First-principles data

* MgB2Se4 (I-4): r2SCAN+rVV10 mean atomic volume 19.4 Å3/atom